monoclinic Ag2InSn in #10 (3 + 3 superlattice) was studied in PBE (remark: doubtful: it includes the strain energy of another functional's geometry), where its E_f equals 0.07 eV atom⁻¹.

rhombohedral NbMo3 in #166 was studied in LDA, where its E_f equals -0.08 eV atom⁻¹.

A two-dimensional (2D) nanosheet of In2TeSe (two layers, turned 180°, Se over Te) was studied in HSE06 (remark: doubtful), where its E_vac − E_VBM equals 5.45 eV.

CdZnSSe in R3m was studied in Stillinger-Weber (force field), where its V/N equals 23.8 Å3/atom.